Calculated properties

We ran r²SCAN+rVV10 on P4/mbm YB4 (110) on C2/m As2Te3 (100) and found that its shortest distance across is 2.04 Å and its interface dipole is -1.49 eV.
When Im-3m Fe(111) on Fm-3m BaTe(100) is calculated with r²SCAN+rVV10 with HSE06 band edges (remark: this method failed a lab check: a barrier's change between two metals on one substrate), the electron barrier is 0.21 eV and the hole barrier is 1.83 eV.
When F-43m AlP (100) on P212121 BaSiO3 (001) is calculated with r²SCAN+rVV10, the work of separation is 1.29 J/m², the shortest distance across is 1.77 Å and the interface dipole is 3.21 eV.
We ran r²SCAN+rVV10 with HSE06 band edges on the R-3m Y2C (10-14)/Pmc21 AlInN2 (110) [wurtzite (10-10)] interface (remark: this method failed a lab check: a barrier's change between two metals on one substrate) and found that its electron barrier is -0.01 eV and its hole barrier is 2.52 eV.